{"compound": "Au5Cu", "space_group": "P-62m, No. 189", "system": "substitutional Zn impurity at the Au site (next to 9 Au and 3 Cu), 1 in 30", "method": "PBEsol", "remark": "doubtful: the average over energy may be far from the value at the Fermi level itself, and can even change the other way", "near-Fermi-level density of states (DOS, window half-width ≈ 0.4 eV) [states/eV per atom]": 0.332}
{"compound": "Pd8In", "space_group": "I4/mmm, No. 139", "method": "r2SCAN", "volume per atom [Å³/atom]": 15.3}
{"compound": "Ba4Ca5", "space_group": "I4/mmm", "system": "La substituting for Ba, 1 in 12", "method": "PET-OMat-S (machine-learned potential)", "substitution energy E_sub [eV]": 0.47}
{"compound": "Hf3Pt2Ag3", "space_group": "P-62m", "method": "MACE-MPA-0 (machine-learned potential)", "Voigt–Reuss–Hill shear modulus [GPa]": 39.58, "Young's modulus E in the Hill approximation [GPa]": 106.7, "elastic stiffness constant C11 [GPa]": 178.9, "elastic stiffness constant C12 [GPa]": 94.69, "elastic stiffness constant C13 [GPa]": 94.35, "elastic stiffness constant C33 [GPa]": 139.7}
{"compound": "MgY2Au", "system": "(110) surface slab, about 8 Å thick, with Cu for the outermost Au", "method": "r2SCAN", "theoretical electronic band gap [eV]": 0.00}
{"compound": "RbHS", "space_group": "P21/m", "system": "(010) surface, 15.1 Å film", "method": "HSE12s", "ionisation energy [eV]": 5.37}
{"compound": "Hf2AlN(11-20) surface", "space_group": "R-3m, No. 166", "system": "9.5 Å film", "method": "SOGGA", "vacuum work function [eV]": 3.33}
{"compound": "NpFe2Si2", "space_group": "I4/mmm", "method": "PBEsol", "heat of formation [eV atom⁻¹]": -0.40}
{"compound": "BaSrCuGe(11-20) surface", "space_group": "R3m, No. 160", "system": "4.3 Å film", "method": "optB88-vdW", "remark": "doubtful: it includes the strain energy of another functional's geometry", "E_surf [J/m^2]": 0.59}
{"compound": "Co2AgCu2Al5(010) surface", "space_group": "Cm, No. 8", "system": "6.0 Å film", "method": "HSE12s", "near-Fermi-level density of states (DOS, window half-width ≈ 0.2 eV) [states/eV per atom]": 0.332}
{"compound": "CdInSbS", "space_group": "R3m, No. 160", "system": "substitutional Cu impurity at the Cd site, 1 in 7", "method": "PBEsol", "remark": "doubtful", "substitution energy E_sub [eV]": 0.90}
{"compound": "ordered YTe0.5S0.5", "space_group": "P63/mmc, No. 194", "method": "r2SCAN", "unit-cell edge length a [Å]": 4.056, "c-axis lattice parameter [Å]": 13.98}
{"compound": "Pt3SeS5", "system": "two-dimensional (2D) nanosheet", "method": "HISS", "theoretical maximum bandgap in the neighbourhood of the Fermi energy [eV]": 2.916, "theoretical ε(lowest unoccupied) − ε(highest occupied) [eV]": 2.916}
{"compound": "SrSnF6", "space_group": "Fm-3m", "system": "(001) surface, 8.7 Å film", "method": "LDA", "ionisation energy [eV]": 9.52}
{"compound": "YZn4Ga2", "space_group": "Cmmm, No. 65", "method": "r2SCAN", "heat of formation [eV atom⁻¹]": -0.34}
{"compound": "Mg2Pd2In3", "space_group": "C2/m, No. 12", "method": "PBEsol", "remark": "without LO-TO splitting", "highest-frequency Γ mode without LO–TO splitting [cm-1]": 230}
{"compound": "Zn4Se2TeS", "space_group": "Pm, No. 6", "method": "SevenNet-0+D3(BJ) (machine-learned potential)", "E_mix (ref. Zn2SeTe and Zn2SeS, both R3m) [meV/atom]": 18.16}
{"compound": "ordered NpAs0.25P0.75", "space_group": "Im-3m, No. 229", "method": "PBEsol", "near-Fermi-level density of states (DOS, window half-width ≈ 0.4 eV) [states/eV per atom]": 2.276, "spin polarization near the Fermi level [%]": 87.30, "Voigt–Reuss–Hill shear modulus [GPa]": 29.37, "Young's modulus E in the Hill approximation [GPa]": 81.15, "ω_max(Γ) of the simulation cell [cm-1]": 250.2, "maximum atom-resolved spin moment [Bohr magnetons]": 3.382}
{"compound": "Bi2WO6 (bismuth tungstate)", "space_group": "P42/mnm, No. 136", "system": "substitutional N impurity at the O site (2-fold site), 1 in 24", "method": "PBEsol", "substitution energy E_sub [eV]": 4.26}
{"compound": "Mg3Lu3Ir2Au", "space_group": "P-62m", "method": "optB88-vdW", "near-Fermi-level density of states (DOS, window half-width ≈ 0.4 eV) [states/eV per atom]": 0.563}
{"compound": "YCoAl5", "space_group": "P4/mmm, No. 123", "method": "PBEsol", "near-Fermi-level density of states (DOS, window half-width ≈ 0.4 eV) [states/eV per atom]": 0.314}
{"compound": "In3NAsSb", "space_group": "Imm2", "system": "P substituting for N, 1 in 5", "method": "vdW-DF2", "near-Fermi-level density of states (DOS, window half-width ≈ 0.4 eV) [states/eV per atom]": 0.216}
{"compound": "NaFe2BiO6", "space_group": "R3, No. 146", "system": "neutral Bi vacancy, 40-atom cell", "method": "SOGGA", "M_tot per cell [Bohr magnetons]": 26.95, "maximum atom-resolved spin moment [Bohr magnetons]": 2.817}
{"compound": "SrHOBr", "space_group": "C2/m, No. 12", "method": "PBEsol", "volume per atom [Å³/atom]": 20.1}